{"formula": "NbSSe", "case": "selenium-site phosphorus (PSe) in a sheet, 8.33% P", "xc": "r2SCAN+rVV10", "remark": "doubtful: the cells may differ in a second way, such as a distortion that only some of them made, so their differences needn't come from the stated change", "N(E) within ~0.4 eV of EF [states/eV per atom]": 0.619}